Calculated properties

Within r²SCAN+SOC, trigonal Hf$_8$Ga$_2$C$_3$N$_3$ (P$\bar{3}$m1, No. 164) is found to have an electronic DOS in a window of about ±0.4 eV centered on the Fermi energy of 0.224 states/eV per atom. hexagonal IrRhZn$_4$Si$_2$ (P$\bar{6}$m2, No. 187) was studied in HSE06 hybrid DFT (remark: doubtful: it includes the strain energy of another functional's geometry), where its enthalpy of formation equals -0.5 eV per atom. Within DFT (PBEsol), neutral antisite Pd on the Yb sublattice (PdYb) in CsCl-type YbPd (supercell of 32 atoms, under palladium-rich conditions) is found to have an E$_f$ of -0.4 eV. The (100) surface of W2Mo8Cr (C2/m) (7.6 Å film) was studied in HSE12, where its work function Φ equals 4.3 eV. Within DFT (PBEsol), tetragonal Ca$_2$AsH (001) (P4/nmm, No. 129) (t$_{film}$ = 8.1 Å) is found to have an ionisation energy of 3.1 eV. Within r²SCAN+rVV10, Ge at the Ga position (GeGa) in tetragonal Ti$_2$MoGa$_2$ (P4/mbm, No. 127) (1-in-12 replacement) is found to have an electronic DOS in a window of about ±0.4 eV centered on the Fermi energy of 0.586 states/eV per atom. As measured, GdB4 (P4/mbm) has a = 7.144, c = 4.048 Å (UB4 type). GdB4 (P4/mbm) was studied in DFT (PBEsol), where its lattice parameter along the a axis equals 7.091 Å and its c-axis lattice parameter equals 4.012 Å. A neutral Ni vacancy in Ta2FeIr2NiZn2 (P-4m2) (32-atom cell, from the pure elements) was studied in DFT (PBEsol), where its E$_f$ equals 1.7 eV. orthorhombic ZnGeN$_2$ (010) (t$_{film}$ = 6.4 Å) was studied in LAK, where its E$_{vac}$ − E$_{CBM}$ equals 4.1 eV. The (10-10) surface of Tl2ZrF6 (P-3m1) (15.8 Å film) was studied in HSE06 hybrid DFT, where its computed bandgap energy equals 6.3 eV. Au3Ge2 (P-1) was studied in r2SCAN meta-GGA, where its volume equals 19 Å³/atom. Within DFT-LDA, tetragonal Hf$_5$Te$_4$ (I4/m, No. 87) is found to have an electronic DOS in a window of about ±0.4 eV centered on the Fermi energy of 0.589 states/eV per atom. Within r2SCAN meta-GGA, tetragonal Pd$_7$CuAs$_2$ (100) (I4/mmm, No. 139) (t$_{film}$ = 7.9 Å) is found to have a computed bandgap energy of 0.0 eV. Within HSE06 hybrid DFT, cubic BaSrSnBiO$_6$ (F$\bar{4}$3m, No. 216) is found to have a computed bandgap energy of 0.0 eV. The (100) surface of Fe2Pt2PdNi2 (C2/m) (8.1 Å film) was studied in DFT (PBEsol), where its electronic DOS in a window of about ±0.2 eV centered on the Fermi energy equals 0.961 states/eV per atom, its spin polarization P close to the Fermi level equals -57.66 % and its largest atomic spin magnetic moment equals 3.066 Bohr magnetons. A sheet of TiMn2S6 (C2/m) (2 layers) was studied in HSE06 hybrid DFT (remark: doubtful: the k-points may have missed a band edge, or a crossing of bands), where its computed bandgap energy equals 0.7 eV.